First-principles data

RPBE at r2SCAN's lattice predicts that an O interstitial in InGaZnO4 (space group No. 10) (Ga and Zn ordered in rows, charge -2, C1 symmetry) (remark: the defect has a further local mode, which wasn't calculated; may depend on the cell's size and k-points) has an oxygen–gallium bond distance in the defect center of 1.881 Å.